Computed values

TiSi3C4 (space group P3m1) | DFT (PBEsol) | heat of formation: -0.17 eV/atom